DFT results

According to PET-OMat-S+D3(BJ) (machine-learned potential), InBiTe3 (R3m) has a formation enthalpy of -0.24 eV per atom. At the PBEsol level, InSc6YN8 (C2/m) (+3% biaxial strain parallel to (001), zero out-of-plane strain) shows a calculated minimum vertical band gap of 0.354 eV.